First-principles data

With r2SCAN + harmonic transition-state theory, we obtain for N migration by the interstitial mechanism in Mo2C in Pbcn (at rest N takes a site of C and pushes that atom out, in the slowest direction, along [100]) (remark: not checked against measurements; the lowest interstitial has a host atom off its site, which may take a high barrier to reach; in the undisturbed crystal it would dissolve less, bind to vacancies more strongly and perhaps move faster; one saddle of the network is mostly a move of host atoms, with an assumed prefactor; most of the impurity would be trapped at vacancies, so a measured diffusivity would be lower; reaching this path from the most stable site may cost more) a common logarithm of the diffusion constant in m² s⁻¹ at 100 °C of -39.9, a common logarithm of the diffusion constant in m² s⁻¹ at 400 °C of -25.2, a common logarithm of the diffusion constant in m² s⁻¹ at 800 °C of -18.4, an activation energy for diffusion from the Arrhenius slope at 400 °C of 2.43 eV and a log10 of the diffusion pre-exponential factor D0 (m²/s) at 400 °C of -7.0.

With r2SCAN ΔSCF on r2SCAN+rVV10 geometries, we obtain for a surface Ti atom (bonded to 5 N, and to O of the adsorbate; 0.1 Å above the adsorbate-free surface's top heavy atom; one of 2 alike) beside intact adsorbed SO2 on bare TiN(100) (coverage 0.86 per nm²) (remark: its lab check passed, but had no case like this) a Ti 2p3/2 binding energy shift relative to the substrate peak of 0.61 eV, an initial-state Ti 2p3/2 chemical shift referenced to the substrate signal of 0.69 eV and a ΔBE_final(Ti 2p3/2) vs. substrate peak of -0.08 eV.